DFT results

Ge1 Hf1 Ru2 [Fm-3m], germanium-site aluminum, 1 of 8 replaced / HSE06 hybrid DFT / N(E) within ~0.4 eV of EF 0.099 states/eV per atom
Al3 Pt1 Rh1 Ru1(010) slab [Amm2], t_film = 8.3 Å / HSE06 hybrid DFT (remark: doubtful: it includes the strain energy of another functional's geometry) / surface energy σ 2.2 J m⁻²
Co1 Fe1 Ga1 [I4mm] / MACE-MPA-0 (machine-learned potential) / formation energy -0.1 eV per atom
B2 N1 P1 [Pmn2_1] / r2SCAN+D3(BJ)-ATM / calculated minimum direct band gap 0.943 eV
In1 La1 O1 Se2(100) slab [P4/nmm], t_film = 4.1 Å / DFT (PBEsol) / calculated minimum direct band gap 1.696 eV
Cu3 S2 Te2 V1 [Cmm2] / RS-DDH / calculated largest gap near EF 1.247 eV / calculated HOMO-LUMO gap 1.247 eV
Al2 N6 Sc3 Y1 [Cm] / HSE06 hybrid DFT / atomic volume 11 Å3/atom
ordered InCl0.6I0.4(010) slab [C2/m], t_film = 7.2 Å / DFT-LDA (remark: doubtful: the cell's symmetry or starting geometry may have kept it from a lower structure) / VBM depth below vacuum 5.3 eV
Ba1 Mg2 Si2(100) slab [I4/mmm], t_film = 6.9 Å / MACE-MPA-0 (machine-learned potential) / surface energy σ 0.9 J m⁻²
Mo6SnSe8 [R-3], As substituting for Sn, 1 in 4 / DFT (PBEsol) / ΔE_sub 1.4 eV
Hf2 Pd1 [Fd-3m], neutral hafnium monovacancy (6-fold site), 24-atom simulation cell / optB86b-vdW / N(E) within ~0.4 eV of EF 1.173 states/eV per atom
Au1 Br6 Cs2 Mn1(100) slab [I4/mmm], t_film = 15.4 Å / HISS / maximum spin magnetic moment on a single atom 4.185 μB
Be1 Cd1 Mg2 S4 [R3m], cadmium-site indium (site 1 of 2), 1 of 6 replaced / DFT-LDA (remark: doubtful: the moment doesn't fit the electron count, so bands are partly filled on this k-mesh) / net μ_spin per cell 0.777 μB / maximum spin magnetic moment on a single atom 0.145 μB
As8 Be2 Cd2 Pb3 Sn1 [C2] / PET-OMAD-S (machine-learned potential) / polycrystalline transverse sound velocity 1.879 km/s / Debye temperature from elastic constants 212.2 K
Cu1 Ru4 Ta3 [Pmmm], neutral boron interstitial, 32-atom supercell, referenced to the pure elements / r2SCAN+D3(BJ)-ATM (remark: doubtful: it includes the strain energy of another functional's geometry) / E_form 0.6 eV
Se3 Ta1 [P2_1/m], tantalum-site gold (site 1 of 2), 1 of 12 replaced / rMS-RPBEl / N(E) within ~0.4 eV of EF 0.255 states/eV per atom